Simulation summary

Q: What does revPBE give for a sheet of vanadium(IV) sulfide?
A: The E_vac − E_F is 5.44 eV.

Task: estimate the r²SCAN result for a sheet of MnPTe3.
Answer: E_vac − E_F 4.24 eV

Task: estimate the GGA-PBEsol result for a sheet of CuO₂Sn (remark: doubtful).
Answer: E_vac − E_F 5.31 eV

Task: estimate the BLYP result for a sheet of molybdenum(IV) telluride (strained -1.5% along both in-plane axes).
Answer: E_vac − E_F 4.34 eV

Q: What does DFT-LDA give for a sheet of MoNb₂ReS₈?
A: The E_vac − E_F is 6.08 eV.

Task: estimate the r2SCAN+rVV10 result for a sheet of Te₄VW (at the lattice parameters of TaWTe₄).
Answer: E_vac − E_F 5.08 eV

Q: What does optB88-vdW give for a sheet of Mn₂SeTe (remark: not the ground state; doubtful)?
A: The E_vac − E_F is 5.09 eV.

Q: What does GGA-PBE give for a sheet of MoSSe₃Ta (remark: doubtful)?
A: The E_vac − E_F is 5.55 eV.

Task: estimate the PBE+D3(BJ) result for a sheet of GePbS₂Se₂ (at the lattice parameters of SnGeS₂Se₂) (remark: doubtful).
Answer: E_vac − E_F 5.62 eV

Q: What does GGA-PBEsol give for a sheet of S₂Se₂SnV (at the lattice parameters of SnHfS₂Se₂)?
A: The E_vac − E_F is 5.83 eV.

Task: estimate the GGA-PBE result for a sheet of S₄VZr.
Answer: E_vac − E_F 5.87 eV

Task: estimate the vdW-DF2 result for a sheet of WSeTe (+6% uniaxial strain along a shortest lattice vector).
Answer: E_vac − E_F 5.27 eV

Q: What does GGA-PBEsol give for a sheet of Ga₂InSb₃Te₉ (remark: doubtful)?
A: The E_vac − E_F is 4.99 eV.

Task: estimate the HSE result for a sheet of HfMoTe4 (on the lattice of TiMoTe4) (remark: doubtful: this k-mesh is coarse for a metal).
Answer: E_vac − E_F 4.94 eV

Task: estimate the r2SCAN+rVV10 result for a sheet of Re₂SSe₃ (remark: doubtful).
Answer: E_vac − E_F 4.59 eV

Task: estimate the GGA-PBEsol result for a sheet of MoNbS₆W.
Answer: E_vac − E_F 5.89 eV

Task: estimate the vdW-DF-cx result for a sheet of Fe2BiCl (remark: doubtful).
Answer: E_vac − E_F 4.44 eV

Task: estimate the RPBE result for a sheet of S₂Se₂SnZr (strained +1.5% along both in-plane axes) (remark: doubtful).
Answer: E_vac − E_F 5.90 eV

Task: estimate the optB88-vdW result for a sheet of MoReTe₄.
Answer: E_vac − E_F 4.50 eV

Task: estimate the GGA-PBE result for a sheet of S₂Se₂SnTa (remark: doubtful).
Answer: E_vac − E_F 5.18 eV

Task: estimate the WC result for a sheet of ReSTe (remark: doubtful).
Answer: E_vac − E_F 3.85 eV

Q: What does GGA-PBE give for a sheet of titanium(IV) selenide?
A: The E_vac − E_F is 5.26 eV.

Task: estimate the GGA-PBE result for a sheet of BiGaSe₂Te (at the lattice parameters of BiSbSe₂Te).
Answer: E_vac − E_F 5.76 eV

Q: What does DFT-LDA give for a sheet of vanadium(IV) telluride?
A: The E_vac − E_F is 5.23 eV.